Calculated properties

At the PET-OMAD-S (machine-learned potential) level, ordered Ga<sub>0.5</sub>Al<sub>1.5</sub>O<sub>3</sub> (R3, rhombohedral) (+4.5% uniaxial strain along [0001], other dimensions held) shows a ΔE vs. the undeformed cell of 21.74 meV atom⁻¹ and a uniaxial stress σ (positive in tension) of 17.21 GPa.
At the PET-OMAD-S (machine-learned potential) level, PdPt<sub>3</sub>SiGe<sub>3</sub> (Pm, monoclinic) (-0.5% biaxial strain in the (001) plane) shows a ΔE vs. the undeformed cell of 0.541 meV atom⁻¹ and an average in-plane stress (tensile positive) of -1.123 GPa.